| compound | case | method | remark | highest optical phonon frequency at Γ [cm^-1] | expt. |
|---|---|---|---|---|---|
| open-framework silicon (Si24) | -0.5% (010) biaxial strain | EDIP (force field) | without LO-TO splitting | 585 | unstrained Si (diamond, Fd-3m): highest zone-centre phonon = 15.56 THz (Raman spectroscopy) |